Computed values

Crystal; Symmetry; System; Theory; Remark; Surface energy [J/m²]
sodium bismuth disulfide; R-3m, rhombohedral; (21-34) facet; r²SCAN; -; 0.38
Cd2SnSiP4; I-4, tetragonal; (1 0 3) facet; r²SCAN; may be polar; 0.84
MnCo2Si2; P-3m1, trigonal; (10-10) facet; r²SCAN; -; 1.77
Rb4AsBr3; P2_1, monoclinic; (4 0 -1) facet; r2SCAN+rVV10; -; 0.22